| compound | space group | theory | remark | result |
|---|---|---|---|---|
| InCdCrF6 | No. 149 | PBEsol | - | shear modulus (Hill average) 10.09 GPa; Young's modulus (Hill average) 27.52 GPa; elastic constant C11 69.30 GPa; elastic constant C12 48.73 GPa; elastic constant C13 22.84 GPa; elastic constant C33 28.21 GPa |
| CsRb4H5 | No. 166 | PET-MAD-S 1.6 (machine-learned potential) | - | shear modulus (Hill average) 9.14 GPa; Young's modulus (Hill average) 21.78 GPa; elastic constant C11 23.10 GPa; elastic constant C12 4.55 GPa; elastic constant C13 7.56 GPa; elastic constant C33 20.35 GPa |
| Hg4MgSSeTe3 | No. 8 | PBEsol | - | shear modulus (Hill average) 14.23 GPa; Young's modulus (Hill average) 38.57 GPa; Poisson's ratio (Hill average) 0.355; longitudinal speed of sound in a polycrystal 2.978 km/s; transverse speed of sound in a polycrystal 1.412 km/s; elastic Debye temperature 151.0 K |
| Ag2Pt3Zn | P4/mmm | PET-OMat-S (machine-learned potential) | - | shear modulus (Hill average) 42.70 GPa; Young's modulus (Hill average) 117.4 GPa; elastic constant C11 247.0 GPa; elastic constant C12 90.47 GPa; elastic constant C13 137.7 GPa; elastic constant C33 183.9 GPa |
| AlCuTi2 | No. 123 | EAM (force field) | doubtful: it relaxed to a cell whose proportions differ from the given one's by over 8% | shear modulus (Hill average) 36.81 GPa; Young's modulus (Hill average) 98.65 GPa; elastic constant C11 135.1 GPa; elastic constant C12 90.24 GPa; elastic constant C13 90.25 GPa; elastic constant C33 117.1 GPa |
| AlV4MgC2 | No. 187 | MACE-MPA-0 (machine-learned potential) | - | shear modulus (Hill average) 82.22 GPa; Young's modulus (Hill average) 209.3 GPa; elastic constant C11 274.2 GPa; elastic constant C12 103.3 GPa; elastic constant C13 97.35 GPa; elastic constant C33 239.8 GPa |
| PbIrF6 | R-3 | SevenNet-l3i5 (machine-learned potential) | - | shear modulus (Hill average) 8.77 GPa; Young's modulus (Hill average) 21.42 GPa; elastic constant C11 21.87 GPa; elastic constant C12 0.40 GPa; elastic constant C13 13.51 GPa; elastic constant C33 34.42 GPa |
| PbSnBa2O6 | No. 146 | MACE-MPA-0 (machine-learned potential) | - | shear modulus (Hill average) 30.01 GPa; Young's modulus (Hill average) 79.99 GPa; highest zone-centre vibration of the computed cell 538.8 cm⁻¹; energy of mixing from BaSnO3 and BaPbO3 in the R-3 structure 1.023 meV/atom; Poisson's ratio (Hill average) 0.333; longitudinal speed of sound in a polycrystal 4.265 km/s |
| In3Al3Mg2 | No. 21 | PET-OMat-S (machine-learned potential) | - | shear modulus (Hill average) 10.60 GPa; Young's modulus (Hill average) 29.77 GPa; highest zone-centre vibration of the computed cell 230.7 cm⁻¹; Poisson's ratio (Hill average) 0.404; longitudinal speed of sound in a polycrystal 3.775 km/s; transverse speed of sound in a polycrystal 1.514 km/s |
| NiTa | No. 129 | PET-OMat-S (machine-learned potential) | - | shear modulus (Hill average) 69.39 GPa; Young's modulus (Hill average) 186.9 GPa; elastic constant C11 260.0 GPa; elastic constant C12 218.7 GPa; elastic constant C13 138.7 GPa; elastic constant C33 322.6 GPa |
| In4PBiSb2 | No. 38 | PET-MAD-S 1.6 (machine-learned potential) | - | shear modulus (Hill average) 20.08 GPa; Young's modulus (Hill average) 52.29 GPa; Poisson's ratio (Hill average) 0.302; longitudinal speed of sound in a polycrystal 3.469 km/s; transverse speed of sound in a polycrystal 1.848 km/s; elastic Debye temperature 191.1 K |
| In5As2Sb3 | No. 166 | MACE-MPA-0 (machine-learned potential) | - | shear modulus (Hill average) 18.93 GPa; Young's modulus (Hill average) 50.40 GPa; elastic constant C11 74.79 GPa; elastic constant C12 34.97 GPa; elastic constant C13 41.48 GPa; elastic constant C33 63.64 GPa |
| BiCdRbBr3Cl3 | No. 1 | r2SCAN | - | shear modulus (Hill average) 4.87 GPa; Young's modulus (Hill average) 13.00 GPa; Poisson's ratio (Hill average) 0.334; longitudinal speed of sound in a polycrystal 2.249 km/s; transverse speed of sound in a polycrystal 1.123 km/s |
| CdCoS2 | P-4m2 | rVV10 | not the ground state | shear modulus (Hill average) 9.81 GPa; Young's modulus (Hill average) 26.67 GPa; elastic constant C11 61.52 GPa; elastic constant C12 46.74 GPa; elastic constant C13 24.23 GPa; elastic constant C33 25.34 GPa |
| Al3Pd2Co | No. 164 | PET-OMAD-S (machine-learned potential) | - | shear modulus (Hill average) 41.67 GPa; Young's modulus (Hill average) 115.2 GPa; highest zone-centre vibration of the computed cell 319.1 cm⁻¹; energy of mixing from PdAl and CoAl in the Pm-3m structure 65.09 meV/atom; Poisson's ratio (Hill average) 0.383; longitudinal speed of sound in a polycrystal 5.441 km/s |
| SrCaNI | P-6m2 | PET-OMat-S (machine-learned potential) | - | shear modulus (Hill average) 26.97 GPa; Young's modulus (Hill average) 67.47 GPa; elastic constant C11 89.78 GPa; elastic constant C12 32.48 GPa; elastic constant C13 19.54 GPa; elastic constant C33 84.76 GPa |